First-principles data

Sr2Cd(BO3)2 in #12 by DFT (r2SCAN) -> nearest-neighbour B–O distance 1.37 Å, nearest-neighbour Cd–O distance 2.25 Å, nearest-neighbour Sr–O distance 2.61 Å
TaNbCrRu in F-43m by DFT (r2SCAN) -> nearest-neighbour Nb–Cr distance 2.70 Å, nearest-neighbour Nb–Ru distance 2.70 Å, nearest-neighbour Ta–Cr distance 2.70 Å
K3Ta2S11 in #15 by r2SCAN+rVV10 -> minimum S–S interatomic distance 2.08 Å, nearest-neighbour Ta–S distance 2.23 Å, nearest-neighbour K–S distance 3.20 Å
RbKHgBr4 in P21/m by r2SCAN+rVV10 -> nearest-neighbour Hg–Br distance 2.61 Å, nearest-neighbour K–Br distance 3.29 Å, nearest-neighbour Rb–Br distance 3.36 Å
LiMnAs2O7 in #1 by r2SCAN+U -> nearest-neighbour As–O distance 1.65 Å, nearest-neighbour Mn–O distance 1.90 Å, nearest-neighbour Li–O distance 2.02 Å
ScHfNi10 in #47 by DFT (r2SCAN) -> minimum Ni–Ni interatomic distance 2.32 Å, nearest-neighbour Hf–Ni distance 2.70 Å, nearest-neighbour Sc–Ni distance 2.71 Å
Ca3PtAu3 in #12 by DFT (r2SCAN) -> nearest-neighbour Pt–Au distance 2.70 Å, minimum Au–Au interatomic distance 2.83 Å, nearest-neighbour Ca–Pt distance 2.93 Å, nearest-neighbour Ca–Au distance 2.99 Å
Na2CeYF8 in #119 by r2SCAN+U -> nearest-neighbour Y–F distance 2.29 Å, nearest-neighbour Ce–F distance 2.39 Å, nearest-neighbour Na–F distance 2.42 Å
AgRuO3 in R-3c by DFT (r2SCAN) -> nearest-neighbour Ru–O distance 1.94 Å, nearest-neighbour Ag–O distance 2.31 Å
CaYAuSi3 in #69 by DFT (r2SCAN) -> minimum Si–Si interatomic distance 2.31 Å, nearest-neighbour Au–Si distance 2.40 Å, nearest-neighbour Y–Si distance 3.09 Å, nearest-neighbour Ca–Au distance 3.16 Å
KOsH2Cl8 in #2 by r2SCAN+rVV10 -> nearest-neighbour H–Cl distance 1.31 Å, nearest-neighbour Os–Cl distance 2.29 Å, nearest-neighbour K–Cl distance 3.32 Å
V14WFe in #65 by DFT (r2SCAN) -> minimum V–V interatomic distance 2.54 Å, nearest-neighbour V–Fe distance 2.56 Å, nearest-neighbour V–W distance 2.58 Å